Computed values

compound	case	method	remark	outward kinetic energy of escaped silicon (estimated, 13.01 eV recoil) [eV]
F/Si(111) with one F atop every surface Si atom	recoil ejection of Si from the surface, outward normal kick, Si site with 4 Si-Si bonds to the surface, 2.36 Å down from the uppermost atom, 1.15 nm² surface cell at 0 K	r2SCAN molecular dynamics	not checked against measurements	0.05